Computed values

* triclinic FrPH (P1, #1): r²SCAN+rVV10 effective hole mass along a direction 11 degrees from the crystallographic b axis 1.8 m0, effective hole mass 21° away from the [11̄1] direction 7.6 m0, hole effective mass mh* at 20° from the (001) normal 18 m0
* monoclinic Cu₃NiO(PO₄)₂ (P2₁/c, #14): r²SCAN+U effective mass of holes at 2° to the c-axis 19 m0, effective mass of holes in the b direction 21 m0
* rhombohedral KHf₂(AsO₄)₃ (R3̄c, #167): r2SCAN hole effective mass in the ab plane 1.9 m0, mh* along c 6.7 m0
* triclinic C₁₁H₇ClN₄O (P1̄, #2): r²SCAN+rVV10 hole effective mass mh* at 3° from the (001) normal 2.3 m0, effective hole mass 3° away from the [110] direction 5.0 m0, effective hole mass 25° away from the [11̄0] direction 16 m0
* orthorhombic Na₂LaInF₈ (Pmmm, #47): r2SCAN effective mass of holes in the b direction 1.9 m0, mh* along a 7.2 m0, mh* along c 18 m0
* monoclinic BaZn₂H₆ (C2/m, #12): r2SCAN effective mass of holes in the b direction 0.45 m0, hole eff. mass (14° from bc-plane normal) 0.85 m0, effective mass of holes at 14° to the c-axis 2.5 m0
* monoclinic NaPb₂ScCl₈ (P2/m, #10): r²SCAN+rVV10 hole effective mass mh* at 18° from the (001) normal 0.70 m0, effective mass of holes at 18° to the a-axis 2.0 m0, effective mass of holes in the b direction 5.7 m0
* hexagonal Cs₄RbKAs₂ (P6̄m2, #187): r²SCAN+rVV10 hole effective mass in the ab plane 2.4 m0, mh* along c 2.8 m0
* ScAlCO (R-3m): r2SCAN hole effective mass in the ab plane 0.38 m0, mh* along c 39 m0
* Cu2WO5 (C2/m): r2SCAN effective mass of holes in the b direction 3.2 m0, effective mass of holes at 4° to the a-axis 6.7 m0, hole effective mass mh* at 4° from the (001) normal 12 m0
* tetragonal Cs₂MgCdAs₂ (P4̄m2, #115): r²SCAN+rVV10 hole effective mass in the ab plane 0.42 m0, mh* along c 4.5 m0
* triclinic C₃₀H₂₈N₂O₄S₄ (P1̄, #2): r²SCAN+rVV10 effective hole mass 16° away from the [110] direction 11 m0, effective hole mass 19° away from the [11̄0] direction 15 m0
* tetragonal RbInH₄ (I4₁/a, #88): r2SCAN hole effective mass in the ab plane 1.3 m0, mh* along c 1.4 m0
* LiTlS (P4/nmm): r²SCAN+rVV10 hole effective mass in the ab plane 0.67 m0, mh* along c 1.2 m0
* rhombohedral Mg₃SeO₆ (R3̄, #148): r2SCAN hole effective mass in the ab plane 6.1 m0, mh* along c 6.9 m0
* triclinic TeBr₂ (tellurium(II) bromide) (P1, #1): r²SCAN+rVV10 hole eff. mass (8° from bc-plane normal) 0.80 m0, effective hole mass 8° away from the [011] direction 2.1 m0, effective hole mass 15° away from the [011̄] direction 2.8 m0
* orthorhombic Sr₃AlAs₃ (Cmce, #64): r²SCAN+rVV10 mh* along c 0.58 m0, effective mass of holes in the b direction 1.5 m0, mh* along a 2.6 m0
* rhombohedral Tl₂PbOsO₆ (R3̄, #148): r2SCAN hole effective mass in the ab plane 0.35 m0, mh* along c 0.45 m0
* K3InW2O9 (P-3m1): r2SCAN hole effective mass in the ab plane 2.2 m0, mh* along c 2.5 m0
* triclinic C₁₀H₈N₂O₄S (P1̄, #2): r²SCAN+rVV10 hole eff. mass (8° from bc-plane normal) 2.5 m0, effective hole mass along a direction 4 degrees from the crystallographic b axis 5.5 m0, hole effective mass mh* at 4° from the (001) normal 42 m0
* InNb(PO4)2 (C2/m): r2SCAN mh* along a 2.4 m0, effective mass of holes in the b direction 6.8 m0, mh* along c 13 m0
* triclinic SrHf₇O₁₅ (P1, #1): r2SCAN effective hole mass 6° away from the [111] direction 4.7 m0, effective hole mass 9° away from the [111̄] direction 6.0 m0, effective hole mass 8° away from the [11̄0] direction 14 m0
* orthorhombic FrNa₂P (Pmmn, #59): r²SCAN+rVV10 mh* along a 0.59 m0, effective mass of holes in the b direction 2.5 m0, mh* along c 5.4 m0
* LiTi2(PO4)3 (R-3c): r2SCAN hole effective mass in the ab plane 1.5 m0, mh* along c 7.1 m0